DFT results

Calculations on the gas-phase reaction SiH2Br2 → SiBr2 + H2 with optB88-vdW//PBE0-D3(BJ) (remark: not checked against measurements) yield a reaction enthalpy at 298 K of 114.3 kJ mol⁻¹. Calculations on a single Ru adatom on graphene under 3% of biaxial tension with PBEsol (remark: the same calculation in r2SCAN+rVV10 missed its lab check on metal adatoms) yield an adatom adsorption energy E_ads (gas-phase atom as zero, negative if bound) of -2.732 eV. With one-shot HSE06 on r2SCAN+rVV10 orbitals and geometries, we obtain for a free-standing (100) film of 6 cation layers cut from polar orthorhombic (Pca21) HfO2 (polar axis c, with 1 H2O taken up on each face per 25 Å² cell) (remark: this method missed its lab check; sensitive to the arrangement of H; the k-mesh can miss a band edge) an ionization energy (IE) from the bulk VBM to the mean vacuum level of the two faces of 7.98 eV. Calculations on interstitial H near the interface of Hf0.5Zr0.5O2/SiO2 on Si(001) (0.3 Å into the amorphous SiO2 from interface 4, the lower (001) face of Si against SiO2, bonded to 1 O at charge +1, bonded to 1 Si at charge -1, Fermi level at the VBM of Si, against H2 molecules) with HISS (remark: one site in one model; its depth differs with its charge; not checked against measurements) yield a ΔE_f, charge state -1 of 1.56 eV. With detailed balance with unit sticking on optB88-vdW//rev-vdW-DF2, we obtain for adsorbed cyclo-C(CH₂CH₃)CH₂CH₂CH₂CH₂CH on the (111) surface of molybdenum (remark: the same calculation in rev-vdW-DF2 missed its lab check on binding energies) a common logarithm of the desorption rate coefficient k_des in s⁻¹ at 200 °C of 3.1, a common logarithm of the desorption rate coefficient k_des in s⁻¹ at 300 °C of 5.8 and a common logarithm of the desorption rate coefficient k_des in s⁻¹ at 400 °C of 7.7. With r2SCAN+rVV10, we obtain for the removal of one surface atom as Ir(g) on iridium (111) surface, bare before adsorption, with 3.9 × 10¹⁴ Cl atoms/cm² adsorbed (surface area of 0.76 nm² per cell) (remark: not checked against measurements; an upper bound) a lowest removal energy found among the sites, with any ligands supplied by the surface of 8.32 eV. With ωB97X-D3(BJ), we obtain for gaseous Zn(iPr)⁻ (singlet, anion of: isopropylzinc) a r(Zn-C) (center to ligand) of 2.197 Å. With ωB97M-V//ωB97X-D3(BJ), we obtain for the gas-phase dissociation Ru(cod)(CO)3⁺ → Ru(CO)3⁺ + cod (cod: 1,5-cyclooctadiene) (remark: not checked against measurements; far from the other functionals) an E_diss at 0 K of 3.06 eV. Calculations on the homogeneous gas-phase silylation step AlH(CH₃)₂ + Si₂Cl₆ → Al(SiCl₃)(CH₃)₂ + SiHCl₃ with r2SCAN-D4//ωB97X-D3(BJ) (remark: not checked against measurements; a far lower saddle may exist) yield an enthalpy of the singlet transition state relative to the separated reactants at 298 K of 49.0 kJ mol⁻¹. Calculations on (101̄0) cleavage with Mg replacing Al atoms at the fracture plane in AlN (space group P6₃mc) (hexagonal wurtzite, magnesium sheet concentration 1.62 atoms per nm² or 1 for every 4 primitive 2D cells, uncharged cell, split between atomic planes spaced 1.79 Å, each surface exposing both Al and N) with r2SCAN (remark: on a k-mesh that may miss the band edges) yield a theoretical energy gap E_g with the separation across the cleavage plane rigidly increased by 0.25 Å of 0.23 eV, a theoretical energy gap E_g with the separation across the cleavage plane rigidly increased by 0.45 Å of 0.32 eV, a theoretical energy gap E_g with the separation across the cleavage plane rigidly increased by 0.65 Å of 0.33 eV, a theoretical energy gap E_g with the separation across the cleavage plane rigidly increased by 0.9 Å of 0.31 eV, a theoretical energy gap E_g with the separation across the cleavage plane rigidly increased by 1.4 Å of 0.40 eV and a theoretical energy gap E_g with the separation across the cleavage plane rigidly increased by 2.2 Å of 0.47 eV. Calculations on Au on Si's site next to C on Si's site in diamond cubic Si (space group Fd-3m) (charge 0, spin 1/2, about Cs symmetry) with PBEsol on HSE06 geometries yield a total spin-up minus spin-down population of the Au atoms of 0.15 electrons, a total spin-up minus spin-down population of the C atoms of 0.02 electrons and a total spin-up minus spin-down population of the Si atoms of 0.83 electrons. Calculations on C_N in sinoite (Si₂N₂O) (charge -1, C1 symmetry, atom: the defect's C, with 3 Si as neighbours) with r2SCAN yield an Einstein frequency along the stiffest axis (all other atoms fixed) of 1037 1/cm, an Einstein wavenumber along the intermediate principal axis (all other atoms fixed) of 1003 1/cm and an Einstein-oscillator wavenumber ν̃_E for one atom vibrating along its axis of smallest force constant in an otherwise rigid lattice of 413 1/cm. With HSE06 at r2SCAN's lattice, we obtain for Al_La in hexagonal La₂O₃ (space group P3̄m1) (charge 0, C3 but nearly C3v symmetry, local vibrational mode: the 3rd highest of 3, mainly a stretch of O-Al) (remark: its lab check passed, but had no case like this) an ω_harm of 610 1/cm. With LAK on r2SCAN geometries, we obtain for an In atom (with a share of the trapped electrons; neighbours O at 2.16, 2.23, 2.27, 2.31 and 2.44 Å; nearest metal Zn at 2.71 Å; 1.89 Å from the defect) at an O vacancy (charge 0; the missing O was bonded to 2 In and 1 Zn; nearest metals Zn at 1.7 Å, In at 1.9 Å, In at 2.1 Å, In at 3.3 Å and Zn at 3.5 Å) in amorphous InGaZnO_x (In/Ga/Zn molar ratio 2/1/3) (remark: such values missed their lab check, which had only other elements; a learned potential made the glass; it may ionize in a larger cell) a ¹¹⁵In NMR quadrupolar coupling parameter C_Q of 235 MHz and a η_Q of 0.82. With r2SCAN+rVV10, we obtain for the reaction O(surface) + 2 HF(g) → 2 F(surface) + H2O(g) on rearranged F-containing amorphous Al₂O₃ after replacement of 1.8 O/nm² with 2 F each (surface area of 1.11 nm² per cell) (remark: not checked against measurements; a rebuilt layer, which a real surface needn't reach; one patch of a glass that a learned potential made) an average ΔE of reaction over the coverage range from zero to the present coverage of -1.64 eV and a mean energy of reaction for raising the coverage from 0.9 per nm² to this value of -1.71 eV. Calculations on the reaction O-H* + O-AlCl2* → (O)2AlCl* + HCl (later ligand exchange; following O-H* + AlCl3 → O-AlCl2* + HCl; the grafted Al is bonded to one O and one OH of the surface) on SiO₂(101) surface (α-cristobalite) bearing 4.9 OH/nm² as single silanols (A = 1.63 nm² per surface cell) with transition-state theory on ωB97M-V//r2SCAN+rVV10 (remark: r2SCAN+rVV10 missed its lab check on barriers; a lower path may exist; the products lie above the transition state) yield a log10 of the rate constant in s⁻¹ at 100 °C of -3.1, a log10 of the rate constant in s⁻¹ at 200 °C of 0.3, a log10 of the rate constant in s⁻¹ at 300 °C of 2.6 and a log10 of the rate constant in s⁻¹ at 400 °C of 4.2.